## O interstitial near the SiO2/Si3N4 interface, 5.5 Å deep in the amorphous SiO2 measured from interface #1, number of Si bonds 2 for charge 0 e and 2 for charge -2 e
HSE06 results
remark: one site in one model; a metastable level; the defect moves or rebonds away from this site; this method missed its lab check; includes rebonding
mass-weighted displacement ΔQ between the charge states (0/-1): 18.0 amu^½ Å

## rhombohedral Al2O3 [R-3c], corundum-type, uniaxial strain ⊥ (10-10), laterally clamped
PBEsol results
remark: not checked against measurements
ideal strength in uniaxial strain (first peak of the true stress): 36.8 GPa
engineering tensile strain at the peak stress: 13.8 %

## rock salt MgO, substitutional nitrogen on the oxygen site, q = +1, S = 2/2, without phonon–carrier scattering, n_def = 1×10²⁰ cm⁻³
r2SCAN + T-matrix and Boltzmann transport results
remark: this method missed its lab check on dopants that give free carriers; the defect's scattering is probably a little low; leaves out scattering by the defect's spin or reorientation
lattice thermal conductivity at 300 K (with only the defect's force-constant change): 40.5 W/(m K)

## C on the O site of o-Hf0.5Zr0.5O2 sandwiched between TiN(111) electrodes having 5.6 more O per nm², 1.4 Å from the outermost atomic plane of the electrode at interface 1, coordinated by 2 Hf and 3 Ti, 6.3×10¹³ cm⁻²
PBEsol results
remark: one site in one model
number of Bader electrons that the electrode gains from the defect: -0.55
Bader charge of the C atom: -1.87 e

## Cl-atom loss on electron ionization of gaseous GeCl(NH2)2 (products: Ge(NH2)2⁺ + Cl + 2 e⁻)
CCSD(T)//ωB97X-D3(BJ) results
remark: not checked against measurements
thermochemical threshold energy at 0 K: 10.69 eV

## amorphous In-Zn oxide (In:Zn = 1:1), O atom (bonded to 2 In and 2 Zn; 3.24 Å from the defect) at an O vacancy (charge 0; the missing O was bonded to 3 In and 1 Zn; nearest metals In at 2.0 Å, In at 2.4 Å, Zn at 2.6 Å, In at 2.8 Å and Zn at 3.4 Å)
LAK on r2SCAN geometries results
remark: such values missed their lab check; a learned potential made the glass
quadrupole coupling C_Q of ¹⁷O: 2.19 MHz

## Ru(0001) + 1.0 Cl nm⁻² (terrace), etch step *RuCl + *Cl → RuCl2(g) (the Ru is an adatom, and takes Cl from the terrace), periodic surface cell, 1.01 nm² in area
transition-state theory on rev-vdW-DF2//r2SCAN+rVV10 results
remark: not checked against measurements; a higher saddle may lie on the way; the products lie above the transition state
log10 of the rate constant of crossing the barrier in s⁻¹ (25 °C): 2.6
log10 of the rate constant of crossing the barrier in s⁻¹ (250 °C): 6.9
log10 of the rate constant of crossing the barrier in s⁻¹ (600 °C): 9.2

## 4H-SiC, complex formed by substitutional magnesium on the silicon site and a carbon monovacancy, 4H polytype, charge +1, spin 1/2, on the hexagonal site of Si and the quasi-cubic site of C, about C1 symmetry, nucleus: C with 3 Si at 1.85 to 1.86 Å and 1 Mg at 2.21 Å, with the most spin
r2SCAN on HSE06 geometries results
remark: in a test radical the isotropic part was over 25% off the all-electron value
isotropic ¹³C hyperfine coupling a: 78.0 MHz
axial ¹³C hyperfine coupling b (A∥ = a + 2b): 47.9 MHz

## tetragonal Mo2N [I41/amd], isolated [110] nanowire with a diameter of 0.55 nm, made, wire stoichiometry Mo8N4, 12 atoms in the 1D unit cell
RPBE on rescaled r2SCAN geometries results
remark: not checked against measurements; partly reconstructed from the ideal cut
excess energy over the bulk crystal (0 K): 1.197 eV/atom
excess energy per nominal surface area (0 K): 2.18 J/m²

## bare molybdenum(110), reaction C3H10NSi* + H2 → C3H11NSi + H* at a full inhibitor layer of hexamethyldisilazane (bound by SiMe3(NHSiMe3) → SiC3H10N* + SiC3H9*; 1.3 per nm²), 1.54 nm² of surface per supercell
optB88-vdW//r2SCAN+rVV10 results
remark: r2SCAN+rVV10 missed its lab check on layers' densities and losses; a barrierless path may exist; a higher saddle may lie on the way
transition-state energy (relative to the separated reactants): 0.41 eV
largest barrier from a minimum on the path itself: 1.83 eV

## gas-phase reaction SiI4 + HF → SiFI3 + HI
r2SCAN-D4//PBE0-D3(BJ) results
reaction enthalpy at 298 K: -59.2 kJ/mol

## α-quartz SiO2, complex formed by substitutional boron on the silicon site and interstitial sodium, charge 0, atom: B with 4 O at 1.43 to 1.52 Å, part of the defect
HSE06 ΔSCF on r2SCAN geometries results
remark: such values missed their lab check, which had only other elements
core-level B 1s binding-energy shift (relative to B on Si's site at charge -1): 1.16 eV

## wurtzite-type GaN with Sc substituting 25% of the cations in c-axis-oriented columns, Ga36Sc12N48 periodic cell, no epitaxial constraint, relaxed lattice
r2SCAN+rVV10 results
lattice constant a: 3.267 Å
lattice constant c: 5.191 Å

## gas-phase ion-pair formation e⁻ + ZrMeF3 → ZrMeF2⁺ + F⁻ + e⁻
B2GP-PLYP-D3(BJ)//ωB97X-D3(BJ) results
remark: not checked against measurements
thermochemical threshold energy at 0 K: 10.79 eV

## (111) surface of TiN with a full oxygen overlayer where the next nitrogen layer would lie and hydrogen on every third oxygen atom, F atom (bonded to B; accepting an H bond from O; one of 3 alike) of intact adsorbed BF3, surface concentration Γ = 1.08 nm⁻²
PBEsol ΔSCF on r2SCAN+rVV10 geometries results
remark: its lab check passed, but had no case like this; an idealized termination
core-level F 1s binding energy (from the Fermi level, calibrated to one measured line): 686.16 eV

## glassy InGaZnO4, In atom (bonded to 6 O; 3.08 Å from the defect) at interstitial H (charge +1; as a hydroxyl; nearest metals Ga at 2.5 Å, Zn at 2.5 Å, Zn at 2.5 Å, Zn at 2.6 Å and Ga at 3.0 Å)
HSE06 on r2SCAN geometries results
remark: such values missed their lab check, which had only other elements; a learned potential made the glass
quadrupole coupling C_Q of ¹¹⁵In: -194 MHz